## γ-cesium lead iodide (space group Pnma, orthorhombic), -2.4% uniaxial deformation along [100]
DFT-PBEsol results
strain energy Es: 0.799 meV per atom
uniaxial normal stress (compression negative): -0.254 GPa

## CaSiTeO6 (space group P-6c2, hexagonal), uniaxial ε_[0001] = +4.5%, ε⊥ = 0
SevenNet-0 (machine-learned potential) results
strain energy Es: 10.08 meV per atom
uniaxial normal stress (compression negative): 5.609 GPa

## alpha-arsenic telluride (space group C2/m, monoclinic), uniaxial ε_[001] = -4.5%, ε⊥ = 0
SevenNet-l3i5+D3(BJ) (machine-learned potential) results
strain energy Es: 6.496 meV per atom
uniaxial normal stress (compression negative): -1.761 GPa

## WC-type zirconium monotelluride, +2.4% (10-10) biaxial strain, out-of-plane dimension fixed
PET-OMat-S (machine-learned potential) results
strain energy Es: 21.14 meV per atom
mean biaxial stress (tension positive): 5.541 GPa

## tantalum (Ta) (space group Im-3m, cubic), +1.2% uniaxial deformation along [111]
spline MEAM (force field) results
strain energy Es: 2.049 meV per atom
uniaxial normal stress (compression negative): 2.934 GPa

## alpha-tin monosulfide (space group Pnma, orthorhombic), -1.2% biaxial strain parallel to (010)
DFT-PBEsol results
remark: doubtful: it relaxed to a cell whose proportions differ from the given one's by over 8%
strain energy Es: 1.391 meV per atom
mean biaxial stress (tension positive): -0.818 GPa

## InGa3N4 (space group Amm2, orthorhombic), -2% biaxial strain parallel to (001)
PET-OMAD-S (machine-learned potential) results
strain energy Es: 6.897 meV per atom
mean biaxial stress (tension positive): -4.530 GPa

## CdZnS2 (space group R3m, rhombohedral), -2.4% uniaxial deformation along [0001]
DFT-PBEsol results
strain energy Es: 3.871 meV per atom
uniaxial normal stress (compression negative): -2.210 GPa

## La3AuS6 (space group P-1, triclinic), -1.2% biaxial strain parallel to (001)
r²SCAN+SOC results
strain energy Es: 2.408 meV per atom
mean biaxial stress (tension positive): -1.247 GPa

## Sr2SSe (space group P4/mmm, tetragonal), -2.25% (110) biaxial strain, out-of-plane dimension fixed
PET-OMat-S+D3(BJ) (machine-learned potential) results
strain energy Es: 12.59 meV per atom
mean biaxial stress (tension positive): -3.391 GPa

## Mg2Si2PSbAs2 (space group C2), -3% biaxial strain in the (001) plane
DFT (LDA) results
strain energy Es: 13.80 meV per atom
mean biaxial stress (tension positive): -3.107 GPa

## Ta2O5 (space group Cmmm), +3.6% shear strain between [100] and [010]
DFT-PBEsol results
strain energy Es: 0.803 meV per atom
shearing stress (τ): 0.531 GPa

## paratellurite (tellurium dioxide), -1.2% uniaxial deformation along [100]
MACE-MPA-0 (machine-learned potential) results
strain energy Es: 0.182 meV per atom
uniaxial normal stress (compression negative): -0.298 GPa

## zinc-blende indium antimonide, uniaxial ε_[001] = +2.4%, ε⊥ = 0
DFT-PBEsol results
strain energy Es: 3.661 meV per atom
uniaxial normal stress (compression negative): 1.415 GPa

## ThOsH6 (space group R-3m), +2% biaxial strain in the (10-10) plane
DFT (r2SCAN) results
strain energy Es: 4.427 meV per atom
mean biaxial stress (tension positive): 3.954 GPa

## cesium hexafluoroosmate(V) (CsOsF6) (space group R-3, rhombohedral), uniaxial ε_[1-100] = +3%, ε⊥ = 0
PET-OMat-S (machine-learned potential) results
strain energy Es: 2.928 meV per atom
uniaxial normal stress (compression negative): 0.510 GPa

## In5PAs2Sb2 (space group Imm2, orthorhombic), shear strain of +2.4% between the [100] and [001] directions
DFT (r2SCAN) results
strain energy Es: 1.881 meV per atom
shearing stress (τ): 0.831 GPa

## GaAlN2 (space group Cm, monoclinic), +0.75% uniaxial deformation along [100]
DFT (r2SCAN) results
strain energy Es: 0.586 meV per atom
uniaxial normal stress (compression negative): 2.300 GPa

## Ti2Pt2GeSi (space group P-4m2, tetragonal), +2.4% (001) biaxial strain, out-of-plane dimension fixed
DFT (r2SCAN) results
strain energy Es: 21.57 meV per atom
mean biaxial stress (tension positive): 8.112 GPa

## Cd2HfSnO6 (space group R3, rhombohedral), -1.5% biaxial strain parallel to (0001)
TM results
strain energy Es: 6.041 meV per atom
mean biaxial stress (tension positive): -4.851 GPa

## Mg2Zn3STe4 (space group R3m), +1.5% biaxial strain in the (11-20) plane, other dimensions held
MACE-MPA-0+D3(BJ) (machine-learned potential) results
strain energy Es: 4.435 meV per atom
mean biaxial stress (tension positive): 1.627 GPa

## sodium hydrosulfide (NaHS) (space group I4/m, tetragonal), +2.4% biaxial strain parallel to (001)
DFT (LDA) results
strain energy Es: 3.704 meV per atom
mean biaxial stress (tension positive): 1.417 GPa

## Hf2S (space group P63/mmc), +2.4% biaxial strain in the (10-10) plane, other dimensions held
hybrid DFT (HSE06) results
strain energy Es: 23.28 meV per atom
mean biaxial stress (tension positive): 7.564 GPa

## K4H2ClBr (space group P2/m), -3% biaxial strain in the (001) plane
DFT (r2SCAN) results
strain energy Es: 4.545 meV per atom
mean biaxial stress (tension positive): -0.885 GPa